When Pb at the Pt position in tetragonal Pt2Si (1 in 16) is calculated with r2SCAN meta-GGA, the substitution energy is 4.22 eV.

When RhSb2Sr6 (P-62m) is calculated with PET-OMAD-S (machine-learned potential), the bulk modulus is 32 GPa.

When S at the Se position in MgO4Se (I-4) (1 in 8) is calculated with DFT (PBEsol), the substitution energy is -3.42 eV.

When B-V2O5 (C2/c) is calculated with AM05, the calculated widest gap near the Fermi level is 1.351 eV and the calculated gap between filled and empty levels is 1.351 eV. In experiments on V2O5 (orthorhombic, Pmmn), the optical gap is 2.2 eV (single crystal, optical absorption edge).

When the (010) surface plane of NiPt2Ru3 (Cm) (5.4 Å film) is calculated with HSE03, the magnetic moment is 0.98 μB/atom.

When the (10-10) surface plane of MoO2Sc (R-3m) (3.5 Å film) is calculated with DFT (PBEsol), the density of states within about 0.2 eV of the Fermi level is 0.723 states/eV per atom.

We ran DFT (PBEsol) on Sr at the Ba position in Ba2O9Ti5 (P4/mmm) (1 in 4) and found that its density of states within about 0.4 eV of the Fermi level is 0.332 states/eV per atom.

We ran r2SCAN meta-GGA on Cd at the Sn position in Cu2Sn (P4/nmm) (1 in 8) (remark: doubtful) and found that its substitution energy is 0.35 eV.